Simulation summary

crystal & space group & method & result \\
\hline
monoclinic NiTa2Se5 & - & r2SCAN+rVV10 & volume per atom 22.2 Å3/atom \\
vacancy-ordered double perovskite K2PdCl6 & - & r2SCAN+rVV10 & electron DOS mass 1.27 m0; smallest principal value of the conduction-band effective mass tensor 0.64 m0; m*_e along the heaviest axis 0.64 m0; CB to CB+1 separation ΔE at the CBM k-point 1.08 eV; hole density-of-states effective mass 6.96 m0; lowest hole effective mass in any crystal direction 1.73 m0 \\
BaCeAg2O4 & C2/m & r²SCAN & formation enthalpy -2.16 eV per atom \\
Cs3Pb2F7 & C2/c & a symmetry test for piezoelectricity & abs(d_33) 0.0 pC/N; maximum thickness-mode coupling k_t² for longitudinal bulk acoustic waves 0.0 %; d_33,max 0.0 pC/N; piezoelectric coefficient e_33 along the direction of its maximum 0.00 C/m²; maximum effective transverse piezoelectric coefficient e31,f 0.00 C/m²; largest g_33 over all crystal orientations 0 mV m/N \\